PBEsol predicts that tetragonal Eu-Ga-Al compound EuGaAl3 [I-4m2, tetragonal] (+2% biaxial strain parallel to (001)) (remark: doubtful) has an average DOS within approximately ±0.2 eV of the Fermi level of 0.391 states/eV per atom and a spin polarization P close to the Fermi level of 37.44 %.
When Fe3Ga (Fm-3m) is measured, the ordered moment is 1.5 μB (for Fe, 298 K, site A). LDA predicts that L12 Fe3Ga [Pm-3m] has an average DOS within approximately ±0.2 eV of the Fermi level of 0.757 states/eV per atom, a spin polarization P close to the Fermi level of 6.74 % and a maximum local spin moment of 2.128 μ_B.